{"formula": "P solute at the Σ5(310)[001] STGB in bcc W", "case": "one solute atom per 0.79 nm²", "xc": "r2SCAN", "remark": "not checked against measurements", "surface segregation energy from a substitutional site in bulk W, solute at its most stable site on either fracture surface (negative if bound) [eV]": -4.72}